RPBE run on diffusion of the Al self-interstitial along the Σ9 (221)[1-10] symmetric tilt grain boundary in CsCl-type NiAl (remark: not checked against measurements; the defect's lowest form includes an antisite, and might come apart) finished: E_seg relative to the same defect in bulk NiAl (negative = bound) = -4.56 eV